First-principles data

In the lab, unstrained BaO3Si (P212121) shows a refractive index of 1.67. When 9R perovskite BaO₃Si (under uniaxial strain of -4.5% in the [11̄00] direction) is calculated with r2SCAN+D4, the lowest q = 0 optical phonon frequency ν_opt (minus sign if imaginary) is 114.2 cm⁻¹, the orientationally averaged electronic relative permittivity ε_r,∞ is 3.688 and the directionally averaged long-wavelength refractive index is 1.920.
We ran DFT-r2SCAN on Au₄In₅Mg₃ (P4̄3m) and found that its lowest q = 0 optical phonon frequency ν_opt (minus sign if imaginary) is 64.13 cm⁻¹.
When CuS₂Sc (R3̄m) is calculated with DFT (LDA), the lowest q = 0 optical phonon frequency ν_opt (minus sign if imaginary) is 73.05 cm⁻¹.
When ordered Cu₂ZnSiSe₂.₅S₁.₅ (P1) is calculated with DFT-PBEsol, the lowest q = 0 optical phonon frequency ν_opt (minus sign if imaginary) is 51.55 cm⁻¹.
When MoNbV₂ (P4/mmm) is calculated with MACE-MPA-0 (machine-learned potential), the lowest q = 0 optical phonon frequency ν_opt (minus sign if imaginary) is 119.7 cm⁻¹.
When CrHfN₃W (P3m1) is calculated with DFT-PBEsol, the lowest q = 0 optical phonon frequency ν_opt (minus sign if imaginary) is 108.4 cm⁻¹.
When ordered Ga₁.₅Al₀.₅NAs (Cmm2) is calculated with DFT-r2SCAN, the lowest q = 0 optical phonon frequency ν_opt (minus sign if imaginary) is 104.2 cm⁻¹.
When Al₃CdGe₂Y₃ (P6̄2m) is calculated with DFT-PBEsol, the lowest q = 0 optical phonon frequency ν_opt (minus sign if imaginary) is 87.06 cm⁻¹, the ab-plane electron-phonon resistivity at 300 K is 59.78 μΩ·cm, the e-ph resistivity at 300 K (I ∥ c) is 95.28 μΩ·cm, the EPC constant λ is 0.432 and the electron mean free path λ (300 K) is 4.757 nm.
We ran DFT-PBEsol on Al₂In₄P₃Sb₃ (P3m1) (under uniaxial strain of +1.6% in the [112̄0] direction) and found that its lowest q = 0 optical phonon frequency ν_opt (minus sign if imaginary) is 25.99 cm⁻¹.
We ran DFT-PBEsol on Ba2Cu2CoO2S2 (I4/mmm) (at 6 GPa) and found that its lowest q = 0 optical phonon frequency ν_opt (minus sign if imaginary) is 85.85 cm⁻¹.
We ran PET-OMat-S (machine-learned potential) on Heusler GaNi₂Ti and found that its lowest q = 0 optical phonon frequency ν_opt (minus sign if imaginary) is 111.7 cm⁻¹.
We ran DFT-PBEsol on Co₄PdPt₃ (I4/mmm) and found that its lowest q = 0 optical phonon frequency ν_opt (minus sign if imaginary) is 21.16 cm⁻¹.
We ran DFT-r2SCAN on MgBeGe2P4 (I-4) (-3.6% biaxial strain in the (001) plane, other dimensions held) and found that its lowest q = 0 optical phonon frequency ν_opt (minus sign if imaginary) is 110.8 cm⁻¹, its orientationally averaged electronic relative permittivity ε_r,∞ is 9.185 and its directionally averaged long-wavelength refractive index is 3.031.
When PbFe2I6 (C2/m) is calculated with rVV10, the lowest q = 0 optical phonon frequency ν_opt (minus sign if imaginary) is 26.77 cm⁻¹.
When Ga₂Pd₄ScZr (P6̄m2) is calculated with DFT-PBEsol, the lowest q = 0 optical phonon frequency ν_opt (minus sign if imaginary) is 70.18 cm⁻¹, the ab-plane electron-phonon resistivity at 300 K is 26.15 μΩ·cm, the e-ph resistivity at 300 K (I ∥ c) is 56.24 μΩ·cm, the EPC constant λ is 0.551 and the electron mean free path λ (300 K) is 4.067 nm.
When AuCuSi (F4̄3m) is calculated with DFT (LDA), the lowest q = 0 optical phonon frequency ν_opt (minus sign if imaginary) is 131.9 cm⁻¹.